Relaxed structures from a DFT study of a Si vacancy near the interface of Al2O3 on Si(001)

They can include metastable forms and reference structures, such as a clean host or a free molecule. Learned potentials proposed many of the starting structures, and made any amorphous part.

A periodic cell (Al54H4O93Si103, charge -4), relaxed in r2SCAN:
254
Lattice="10.8885 0 0 0 10.8885 0 0.0498 0.3116 31.9149" pbc="T T T"
O 4.13 7.17 0.067
Si 0.249 5.403 0.525
Si 8.384 2.576 0.584
Si 2.657 3.303 0.623
Si 5.21 6.025 0.565
Si 6.139 10.57 0.611
Si 10.765 0.449 0.719
Si 3.149 8.335 0.701
Si 7.901 8.988 0.891
Si 1.456 7.034 1.781
Si 1.477 1.667 1.892
Si 9.655 4.147 1.857
Si 6.911 7.089 1.873
Si 4.144 4.453 1.971
Si 4.404 9.755 2.016
Si 7.074 1.379 2.091
Si 9.592 9.994 2.219
Si 5.556 2.899 3.099
Si 8.276 5.612 3.131
Si 2.881 0.229 3.183
Si 0.101 8.369 3.168
Si 2.708 5.694 3.316
Si 10.775 2.682 3.364
Si 5.682 8.41 3.43
Si 8.973 0.846 4.023
Si 6.89 4.243 4.513
Si 9.606 6.99 4.542
Si 1.476 9.714 4.535
Si 4.206 1.585 4.562
Si 1.334 4.194 4.551
Si 4.179 7.024 4.624
Si 7.134 9.894 4.605
Si 10.798 0.157 5.695
Si 8.229 2.707 5.715
Si 5.546 0.162 5.922
Si 2.755 2.882 5.904
Si 0.034 5.583 5.921
Si 5.517 5.584 5.901
Si 2.797 8.356 5.945
Si 8.242 8.326 5.956
Si 1.324 1.46 7.165
Si 9.52 4.145 7.179
Si 6.874 1.551 7.276
Si 4.139 4.232 7.261
Si 6.873 6.936 7.285
Si 1.414 6.965 7.277
Si 4.151 9.71 7.295
Si 9.653 9.681 7.257
Si 8.253 0.148 8.609
Si 2.718 0.157 8.602
Si 0.025 2.845 8.584
Si 5.49 2.883 8.638
Si 8.231 5.542 8.609
Si 2.79 5.596 8.629
Si 5.508 8.316 8.643
Si 0.067 8.329 8.651
Si 4.104 1.511 9.962
Si 9.581 1.502 10.028
Si 1.397 4.216 9.955
Si 6.86 4.228 10.011
Si 4.151 6.944 10.021
Si 9.574 6.96 9.972
Si 1.408 9.678 10.036
Si 6.892 9.675 9.992
Si 5.518 0.177 11.306
Si 2.738 2.843 11.329
Si 0.048 5.603 11.311
Si 0.04 0.136 11.425
Si 8.18 2.849 11.39
Si 5.548 5.608 11.394
Si 2.77 8.294 11.374
Si 8.233 8.306 11.381
Si 4.161 4.172 12.648
Si 4.193 9.684 12.636
Si 9.543 4.283 12.666
Si 1.382 6.926 12.737
Si 1.404 1.52 12.778
Si 6.823 1.481 12.796
Si 6.917 6.963 12.815
Si 9.531 9.673 12.811
Si 10.85 2.941 14.013
Si 2.823 5.516 13.96
Si 2.862 10.996 14.016
Si 5.45 2.852 14.134
Si 10.891 8.27 14.124
Si 5.54 8.416 14.061
Si 8.148 0.159 14.24
Si 8.28 5.569 14.186
Si 4.163 6.961 15.226
Si 1.445 4.184 15.329
Si 1.461 9.66 15.333
Si 4.098 1.469 15.539
Si 9.499 1.675 15.501
Si 6.841 4.182 15.508
Si 9.601 6.943 15.655
Si 6.767 9.685 15.688
Si 0.469 0.597 16.362
Si 2.14 2.273 16.513
Si 5.703 5.897 16.609
Si 2.684 8.12 16.579
Si 0.526 5.808 16.711
Si 7.957 2.715 17.02
Si 7.966 8.094 16.997
Si 5.591 0.425 17.055
O 1.587 7.006 17.162
O 6.843 6.903 17.305
O 6.961 1.375 17.522
H 4.912 5.351 17.734
H 0.15 0.293 17.799
O 3.578 8.7 17.792
O 2.149 2.363 18.199
O 0.426 5.05 18.181
O 8.497 8.735 18.392
O 8.283 3.316 18.476
O 5.189 0.371 18.727
Al 1.582 0.839 19.215
Al 1.024 3.61 19.2
O 1.473 10.012 19.308
Al 6.996 0.874 19.387
Al 3.698 8.252 19.445
O 8.759 0.583 19.606
O 2.457 4.642 19.626
O 5.396 7.583 19.641
O 0.324 2.032 19.686
Al 1.125 6.028 19.725
O 5.367 4.677 19.853
O 7.895 5.573 19.88
Al 8.623 9.606 19.925
O 2.223 7.451 20.01
Al 7.642 3.736 20.139
Al 6.232 6.12 20.056
O 10.664 7.191 20.1
O 6.568 2.276 20.329
O 6.892 10.143 20.327
Al 4.41 0.214 20.395
Al 0.831 8.758 20.364
O 2.86 1.053 20.474
O 0.205 4.668 20.541
Al 9.814 1.568 20.625
Al 3.861 4.397 20.602
Al 9.108 6.585 20.718
O 4.253 9.403 20.682
O 10.138 9.597 20.819
Al 5.986 8.711 20.966
O 8.059 8.065 21.098
O 9.058 3.097 21.177
O 4.098 3 21.66
O 6.104 6.556 21.816
O 5.211 0.709 21.92
Al 2.736 1.89 22.035
O 3.389 5.461 22.038
O 10.566 0.897 22.055
Al 5.83 2.482 22.089
O 6.92 4.024 22.085
Al 10.45 4.384 22.145
O 1.342 9.167 22.131
O 9.078 5.652 22.257
O 1.474 3.126 22.359
Al 10.601 9.998 22.531
O 6.178 9.108 22.736
Al 4.647 6.421 22.775
O 7.358 1.635 22.916
Al 8.184 8.397 22.9
Al 6.649 10.9 22.899
Al 8.309 3.095 22.993
Al 2.168 4.609 23.025
Al 7.203 5.542 23.132
O 0.713 5.574 23.069
O 9.972 8.258 23.2
O 8.327 10.173 23.246
O 2.089 0.871 23.301
O 3.962 7.917 23.261
Al 2.405 8.714 23.416
Al 0.377 1.75 23.543
O 10.05 3.131 23.466
O 5.328 2.738 24.011
O 5.472 5.538 24.022
Al 10.882 6.945 23.974
O 7.617 7.129 23.995
O 7.948 4.325 24.349
Al 4.951 9.16 24.277
O 10.695 10.789 24.257
O 2.989 4.053 24.455
O 5.745 10.799 24.504
O 1.45 7.801 24.6
O 3.194 9.752 24.657
Al 4.737 4.191 24.786
Al 9.074 10.478 24.85
Al 2.142 0.396 25.067
Al 5.09 1.401 25.101
O 1.015 2 25.318
O 10.231 6.118 25.379
O 3.442 1.496 25.587
Al 8.844 5.057 25.645
Al 7.335 7.673 25.692
O 5.628 8.26 25.671
O 8.491 9.049 25.714
Al 2.293 3.101 25.91
O 8.502 0.631 26.169
Al 1.934 8.364 26.255
O 1.428 10.162 26.44
O 1.802 4.886 26.512
O 7.686 6.089 26.488
O 5.836 2 26.608
O 4.493 4.39 26.556
O 9.86 4.248 26.892
O 3.392 7.379 26.877
Al 0.284 5.675 26.967
Al 7.335 1.376 27.217
Al 3.273 5.608 27.208
O 0.703 7.476 27.185
Al 8.191 9.745 27.391
Al 5.114 8.097 27.475
O 2.848 2.772 27.629
Al 4.697 2.856 27.741
O 7.193 8.281 27.665
Al 0.419 10.851 27.769
O 9.913 9.723 27.948
Al 9.678 2.982 28.06
O 7.956 2.662 28.2
Al 7.552 6.594 28.219
O 7.049 10.886 28.247
O 5.616 6.549 28.343
O 10.572 1.495 28.369
O 4.698 9.439 28.446
Al 10.603 8.133 28.506
O 9.335 6.961 28.63
O 0.51 5.353 28.802
O 4.445 1.363 28.905
O 1.816 10.997 28.918
Al 2.696 1.625 28.951
O 5.581 3.791 28.999
O 3.248 5.247 29.032
Al 5.461 10.765 29.234
O 7.934 5.206 29.306
Al 4.981 5.398 29.509
Al 7.253 3.622 29.575
O 9.945 3.55 29.717
Al 9.741 5.458 29.661
Al 1.742 4.538 29.761
O 0.662 8.62 29.801
O 1.614 2.72 29.913
Al 10.826 2.042 30.227
Al 1.463 9.979 30.37
O 5.861 10.944 30.917
O 0.409 0.405 31.027
O 5.609 5.59 31.079
O 7.567 3.108 31.157
O 10.28 6.101 31.172
H 3.526 3.09 31.4
H 8.533 9.007 31.449
O 2.727 9.653 31.439
O 1.614 4.725 31.627
O 9.809 1.966 31.869

A periodic cell (Al54H4O93Si103, charge -2), relaxed in r2SCAN:
254
Lattice="10.8885 0 0 0 10.8885 0 0.0498 0.3116 31.9149" pbc="T T T"
O 1.393 4.251 0.06
O 3.996 7.107 0.116
Si 5.949 10.477 0.53
Si 8.312 2.619 0.6
Si 0.192 5.326 0.564
Si 5.08 5.947 0.553
Si 3.013 8.273 0.735
Si 10.637 0.505 0.796
Si 7.714 8.876 0.76
Si 2.428 3.193 0.857
Si 1.326 7.025 1.837
Si 6.77 7.025 1.85
Si 6.803 1.366 1.877
Si 9.526 4.212 1.909
Si 4.061 4.374 1.992
Si 4.238 9.73 2.028
Si 9.401 9.87 2.09
Si 1.228 1.648 2.203
Si 5.49 2.889 3.155
Si 8.152 5.626 3.163
Si 10.877 8.395 3.232
Si 2.757 0.201 3.294
Si 2.677 5.701 3.321
Si 5.506 8.313 3.378
Si 8.15 0.421 3.578
Si 10.604 2.922 3.588
Si 7.048 4.036 4.518
Si 4.154 1.554 4.611
Si 1.351 4.279 4.639
Si 9.545 6.961 4.576
Si 1.318 9.771 4.647
Si 4.13 6.943 4.677
Si 6.867 9.683 4.693
Si 8.84 2.248 5.292
Si 5.598 5.471 5.888
Si 5.497 0.161 6.008
Si 10.75 0.342 5.963
Si 2.753 2.883 5.959
Si 0.021 5.615 6.002
Si 8.248 8.313 6.003
Si 2.74 8.351 5.982
Si 7.088 1.501 7.126
Si 9.574 4.02 7.121
Si 1.422 1.463 7.323
Si 4.199 4.193 7.28
Si 1.435 6.947 7.337
Si 6.893 6.872 7.293
Si 4.14 9.657 7.337
Si 9.659 9.665 7.332
Si 5.631 2.819 8.543
Si 0.076 2.861 8.648
Si 8.287 5.455 8.565
Si 2.838 5.557 8.648
Si 2.795 0.12 8.69
Si 8.256 0.113 8.652
Si 0.094 8.299 8.694
Si 5.53 8.261 8.653
Si 4.226 1.492 9.947
Si 9.609 1.484 10.037
Si 1.456 4.202 9.999
Si 6.901 4.189 9.988
Si 4.176 6.914 10.041
Si 9.6 6.895 9.966
Si 6.909 9.63 10.007
Si 1.429 9.657 10.075
Si 5.568 0.146 11.329
Si 2.825 2.817 11.323
Si 0.091 5.583 11.333
Si 0.059 0.123 11.445
Si 8.218 2.831 11.396
Si 5.588 5.57 11.388
Si 2.799 8.272 11.398
Si 8.258 8.259 11.377
Si 4.222 9.668 12.649
Si 4.209 4.149 12.661
Si 9.581 4.261 12.676
Si 1.458 1.5 12.762
Si 6.874 1.456 12.805
Si 1.415 6.908 12.756
Si 6.945 6.93 12.815
Si 9.553 9.642 12.808
Si 10.885 2.914 14.028
Si 2.862 5.493 13.98
Si 2.889 10.971 14.038
Si 5.493 2.835 14.142
Si 10.909 8.253 14.143
Si 5.567 8.391 14.073
Si 8.314 5.545 14.202
Si 8.187 11.005 14.251
Si 4.183 6.949 15.244
Si 1.472 4.177 15.344
Si 1.467 9.652 15.347
Si 4.128 1.458 15.543
Si 9.533 1.634 15.507
Si 6.865 4.174 15.518
Si 9.622 6.927 15.671
Si 6.794 9.661 15.701
Si 0.502 0.59 16.398
Si 2.188 2.276 16.558
Si 5.721 5.881 16.63
Si 2.699 8.115 16.598
Si 0.542 5.791 16.738
Si 7.98 2.711 17.034
Si 7.992 8.083 17.024
Si 5.607 0.413 17.079
O 1.604 6.993 17.167
O 6.871 6.886 17.305
O 6.981 1.367 17.516
H 4.93 5.331 17.749
H 0.203 0.317 17.838
O 3.598 8.71 17.794
O 2.198 2.356 18.232
O 0.437 5.034 18.199
O 8.523 8.735 18.408
O 8.293 3.33 18.479
O 5.195 0.377 18.732
Al 1.069 3.624 19.232
Al 1.609 0.851 19.264
O 1.511 10.023 19.306
Al 7.02 0.888 19.399
Al 3.726 8.272 19.452
O 8.783 0.608 19.611
O 2.505 4.671 19.594
O 5.429 7.619 19.607
O 0.345 2.053 19.683
Al 1.159 6.048 19.733
O 5.421 4.695 19.84
O 7.921 5.612 19.866
Al 8.646 9.634 19.933
Al 6.258 6.158 20.03
O 2.249 7.472 20.014
Al 7.633 3.773 20.137
O 10.691 7.207 20.098
O 6.582 2.293 20.323
O 6.907 10.164 20.32
Al 4.433 0.213 20.41
Al 0.859 8.778 20.369
O 2.886 1.055 20.508
Al 9.833 1.604 20.628
Al 3.904 4.429 20.58
O 0.281 4.68 20.572
Al 9.12 6.634 20.706
O 4.28 9.405 20.702
O 10.168 9.624 20.816
Al 6.02 8.717 20.974
O 8.076 8.106 21.098
O 9.069 3.135 21.167
O 4.13 3.036 21.637
O 6.103 6.615 21.79
O 5.224 0.733 21.925
O 10.613 0.934 22.049
O 3.405 5.499 22.008
Al 2.803 1.907 22.061
Al 5.848 2.502 22.071
O 6.927 4.056 22.065
Al 10.438 4.436 22.142
O 1.372 9.212 22.13
O 9.084 5.692 22.237
O 1.516 3.12 22.374
Al 10.633 10.038 22.527
O 6.207 9.141 22.746
Al 4.648 6.471 22.759
O 7.364 1.671 22.917
Al 8.203 8.446 22.901
Al 6.66 10.935 22.916
Al 8.323 3.123 22.979
Al 2.169 4.647 22.979
O 0.716 5.609 23.067
Al 7.216 5.576 23.107
O 9.991 8.303 23.192
O 2.173 0.903 23.35
O 3.97 7.967 23.273
O 8.348 10.222 23.252
O 10.067 3.173 23.449
Al 2.416 8.775 23.433
Al 0.423 1.812 23.521
O 5.289 2.733 23.981
O 5.478 5.569 23.994
Al 10.897 6.991 23.967
O 7.645 7.151 23.967
O 7.951 4.352 24.318
Al 4.97 9.186 24.287
O 10.737 10.829 24.254
O 2.986 4.119 24.423
O 5.724 10.837 24.508
O 1.45 7.854 24.599
Al 4.739 4.206 24.72
O 3.195 9.772 24.735
Al 9.117 10.505 24.849
Al 2.143 0.464 25.116
Al 5.071 1.432 25.115
O 1.037 2.073 25.303
O 10.234 6.164 25.374
Al 8.86 5.059 25.616
O 5.693 8.287 25.647
O 3.442 1.592 25.729
Al 7.385 7.683 25.659
O 8.523 9.066 25.696
Al 2.297 3.191 25.88
O 8.526 0.636 26.182
Al 1.982 8.456 26.229
O 4.46 4.35 26.494
O 1.828 4.952 26.511
O 7.7 6.096 26.451
O 1.428 10.244 26.467
O 5.866 2.04 26.584
O 9.86 4.222 26.833
O 3.451 7.449 26.771
Al 0.267 5.757 26.937
Al 3.357 5.713 27.08
Al 7.346 1.396 27.205
O 0.781 7.539 27.205
Al 5.165 8.119 27.422
Al 8.198 9.768 27.367
Al 4.698 2.876 27.7
O 7.236 8.291 27.672
O 2.695 2.926 27.767
Al 0.395 10.87 27.796
O 9.907 9.735 27.937
Al 9.666 2.991 28.043
O 7.948 2.671 28.206
Al 7.598 6.592 28.18
O 7.031 10.9 28.221
O 5.634 6.554 28.263
O 10.586 1.522 28.385
O 4.671 9.455 28.354
O 9.425 6.889 28.521
Al 10.61 8.154 28.498
O 0.512 5.241 28.692
O 4.399 1.371 28.781
O 3.292 5.302 28.862
Al 2.671 1.565 28.991
O 5.575 3.8 28.964
Al 1.887 4.214 28.974
O 1.771 10.965 28.981
Al 5.427 10.767 29.146
O 7.943 5.239 29.302
Al 4.98 5.427 29.438
Al 7.253 3.658 29.563
Al 9.799 5.427 29.649
O 9.904 3.545 29.713
O 1.621 2.706 29.937
O 0.499 8.663 29.892
Al 10.817 2.103 30.281
Al 1.358 9.988 30.449
O 5.673 10.926 30.851
O 5.513 5.593 31.04
O 0.399 0.478 31.143
O 7.512 3.183 31.17
O 10.292 6.06 31.17
H 8.296 8.876 31.306
O 2.636 9.605 31.472
H 3.204 2.692 31.747
O 9.743 2.024 31.908

A periodic cell (Al54H4O93Si103, charge -2), relaxed in r2SCAN:
254
Lattice="10.8885 0 0 0 10.8885 0 0.0498 0.3116 31.9149" pbc="T T T"
O 4.11 7.037 0.098
Si 6.094 10.401 0.542
Si 8.424 2.524 0.626
Si 0.292 5.203 0.582
Si 5.179 5.871 0.56
Si 7.79 8.709 0.647
Si 10.746 0.381 0.726
Si 2.628 3.161 0.686
Si 3.109 8.205 0.691
Si 1.435 6.92 1.789
Si 6.881 6.909 1.859
Si 9.527 9.641 1.904
Si 7.035 1.247 1.991
Si 1.495 1.536 1.953
Si 9.685 4.005 2.02
Si 4.181 4.289 2
Si 4.361 9.648 1.978
Si 2.879 0.117 3.205
Si 5.607 2.79 3.187
Si 8.286 5.517 3.192
Si 0.104 8.295 3.155
Si 2.756 5.63 3.295
Si 5.592 8.245 3.354
Si 8.48 0.114 3.546
Si 0.077 2.601 3.537
Si 1.245 9.881 4.502
Si 4.169 1.527 4.588
Si 6.986 4.114 4.598
Si 1.416 4.227 4.615
Si 4.103 6.99 4.649
Si 9.594 6.965 4.556
Si 6.927 9.637 4.668
Si 10.306 0.828 5.276
Si 0.04 5.604 5.949
Si 5.529 5.555 5.919
Si 2.668 8.45 5.889
Si 5.526 0.166 5.961
Si 8.431 2.684 5.97
Si 2.78 2.885 5.964
Si 8.266 8.308 6.01
Si 1.196 1.532 7.092
Si 9.602 9.924 7.09
Si 6.859 1.57 7.329
Si 4.127 4.271 7.291
Si 9.537 4.266 7.32
Si 1.376 7.043 7.275
Si 6.835 6.961 7.303
Si 4.069 9.735 7.281
Si 2.63 0.228 8.541
Si 10.888 8.49 8.536
Si 8.216 0.167 8.639
Si 0.045 2.914 8.638
Si 2.756 5.659 8.626
Si 5.45 8.357 8.633
Si 5.462 2.929 8.659
Si 8.194 5.639 8.677
Si 4.044 1.55 9.932
Si 9.558 7.093 9.944
Si 9.559 1.549 10.025
Si 1.388 4.292 9.987
Si 6.838 4.269 10.032
Si 4.119 6.986 10.024
Si 1.365 9.737 9.996
Si 6.839 9.713 9.994
Si 5.467 0.229 11.29
Si 2.728 2.9 11.337
Si 0.021 5.701 11.293
Si 10.902 0.185 11.419
Si 8.17 2.894 11.398
Si 5.521 5.651 11.404
Si 2.731 8.354 11.352
Si 8.191 8.368 11.389
Si 4.156 9.735 12.626
Si 4.147 4.215 12.661
Si 9.528 4.353 12.654
Si 1.36 6.99 12.732
Si 6.799 1.523 12.781
Si 1.385 1.565 12.764
Si 6.893 7.006 12.816
Si 9.506 9.726 12.809
Si 2.835 0.146 14.029
Si 10.827 2.996 14.016
Si 2.801 5.568 13.966
Si 5.438 2.9 14.141
Si 10.861 8.321 14.139
Si 5.508 8.464 14.061
Si 8.125 0.191 14.234
Si 8.259 5.609 14.2
Si 4.137 7.01 15.232
Si 1.429 4.234 15.336
Si 1.427 9.71 15.35
Si 4.089 1.507 15.542
Si 9.48 1.702 15.488
Si 6.818 4.227 15.525
Si 9.586 6.977 15.665
Si 6.755 9.714 15.689
Si 0.449 0.649 16.384
Si 2.145 2.324 16.547
Si 5.672 5.94 16.627
Si 2.664 8.168 16.603
Si 0.51 5.838 16.742
Si 7.945 2.752 17.035
Si 7.958 8.13 17.012
Si 5.578 0.454 17.079
O 1.564 7.048 17.162
O 6.828 6.942 17.292
O 6.953 1.404 17.516
H 0.151 0.379 17.825
H 4.876 5.407 17.753
O 3.579 8.732 17.804
O 2.164 2.384 18.223
O 0.434 5.068 18.199
O 8.498 8.768 18.398
O 8.284 3.348 18.483
O 5.185 0.389 18.735
Al 1.041 3.64 19.236
Al 1.594 0.869 19.26
O 1.472 10.043 19.297
Al 7.011 0.892 19.399
Al 3.721 8.27 19.456
O 8.773 0.609 19.613
O 2.48 4.674 19.622
O 5.419 7.611 19.633
O 0.332 2.065 19.697
Al 1.144 6.059 19.745
O 5.398 4.698 19.84
O 7.912 5.606 19.879
Al 8.636 9.633 19.939
O 2.237 7.482 20.013
Al 6.249 6.149 20.056
O 10.679 7.219 20.105
Al 7.637 3.767 20.151
O 6.577 2.294 20.328
O 6.899 10.166 20.326
Al 4.424 0.222 20.415
Al 0.847 8.79 20.368
O 2.875 1.065 20.501
Al 9.828 1.592 20.64
Al 3.889 4.426 20.594
O 0.237 4.695 20.563
Al 9.12 6.618 20.721
O 4.269 9.412 20.701
O 10.154 9.626 20.828
Al 6.01 8.726 20.979
O 8.073 8.097 21.103
O 9.068 3.123 21.18
O 4.123 3.03 21.65
O 6.111 6.59 21.814
O 5.222 0.726 21.931
O 3.406 5.492 22.027
O 10.61 0.925 22.058
Al 2.779 1.915 22.057
Al 5.845 2.492 22.081
O 6.926 4.044 22.076
O 1.371 9.208 22.134
Al 10.45 4.417 22.154
O 9.085 5.677 22.253
O 1.499 3.135 22.364
Al 10.629 10.027 22.538
O 6.203 9.13 22.749
Al 4.657 6.45 22.78
O 7.368 1.656 22.917
Al 8.203 8.427 22.908
Al 6.662 10.922 22.92
Al 8.324 3.109 22.987
Al 2.175 4.638 23.001
O 0.721 5.599 23.072
Al 7.221 5.561 23.122
O 9.994 8.287 23.206
O 3.98 7.946 23.286
O 8.346 10.201 23.266
O 2.161 0.913 23.351
Al 2.427 8.76 23.429
Al 0.412 1.787 23.546
O 10.068 3.156 23.468
O 5.302 2.714 23.996
O 5.482 5.55 24.018
Al 10.901 6.973 23.98
O 7.645 7.139 23.985
O 7.953 4.332 24.329
Al 4.981 9.17 24.298
O 10.731 10.821 24.26
O 2.994 4.085 24.434
O 5.746 10.818 24.521
O 1.466 7.833 24.6
Al 4.747 4.183 24.74
O 3.218 9.777 24.702
Al 9.117 10.485 24.861
Al 2.162 0.44 25.11
Al 5.088 1.411 25.126
O 1.047 2.044 25.327
O 10.253 6.126 25.384
Al 8.876 5.027 25.624
O 3.456 1.562 25.74
Al 7.394 7.658 25.684
O 5.7 8.274 25.674
O 8.535 9.044 25.718
Al 2.314 3.16 25.903
O 8.558 0.622 26.196
Al 1.98 8.398 26.241
O 1.438 10.188 26.44
O 4.474 4.316 26.517
O 1.848 4.917 26.52
O 7.723 6.065 26.466
O 5.884 2.006 26.599
O 9.874 4.185 26.845
O 3.46 7.414 26.802
Al 0.285 5.695 26.954
Al 3.368 5.671 27.116
Al 7.363 1.356 27.218
O 0.784 7.481 27.208
Al 8.227 9.719 27.396
Al 5.185 8.08 27.456
Al 4.72 2.835 27.723
O 7.264 8.241 27.693
O 2.724 2.89 27.794
Al 0.417 10.82 27.772
Al 9.683 2.938 28.041
O 9.938 9.68 27.969
O 7.968 2.613 28.239
Al 7.623 6.538 28.204
O 7.059 10.852 28.227
O 5.656 6.505 28.285
O 10.614 1.468 28.362
O 4.714 9.397 28.429
Al 10.635 8.091 28.518
O 9.445 6.834 28.57
O 0.542 5.189 28.72
O 4.43 1.314 28.796
O 3.319 5.252 28.9
O 1.814 10.887 28.933
Al 2.699 1.5 28.981
O 5.607 3.741 28.991
Al 1.913 4.164 29.058
Al 5.476 10.729 29.184
O 7.972 5.171 29.316
Al 5.015 5.369 29.461
Al 7.282 3.596 29.613
O 9.941 3.472 29.712
Al 9.823 5.355 29.681
O 0.579 8.54 29.899
O 1.644 2.611 29.953
Al 10.841 2.008 30.248
Al 1.434 9.889 30.399
O 5.804 10.952 30.874
O 5.6 5.505 31.05
O 0.429 0.36 31.053
O 7.589 3.136 31.226
O 10.286 5.904 31.249
H 8.23 8.643 31.162
O 2.726 9.534 31.422
H 3.507 2.887 31.5
O 9.825 1.922 31.889
O 1.585 4.537 31.883
